First-principles data

Calculations on Ra4Ba4PtHf7O24 (space group P-43m) with r²SCAN+rVV10 yield a calculated energy band gap of 2.29 eV.

Calculations on K₃Nb₃O₆(BO₃)₂ (space group No. 157) with HSE06 yield a calculated energy band gap of 3.92 eV.

With HSE06, we obtain for the tin arsenide SnAs₂ (space group No. 55) a calculated energy band gap of 0.78 eV.

Calculations on ZnBeSi₂N₄ (space group No. 7) with HSE06 yield a calculated energy band gap of 5.81 eV.

With r2SCAN, we obtain for CaAl2GeO6 (space group P21/c) a calculated energy band gap of 4.52 eV.

Calculations on Na₄Zn₃V₃O₁₂Cl (space group No. 161) with r2SCAN yield a calculated energy band gap of 3.70 eV.

With HSE06, we obtain for the yttrium scandium selenide YScSe₃ (space group No. 62) a calculated energy band gap of 2.17 eV.

With an optimally tuned hybrid with spin-orbit coupling, we obtain for KDP-type ammonium dihydrogen arsenate a calculated energy band gap of 8.20 eV.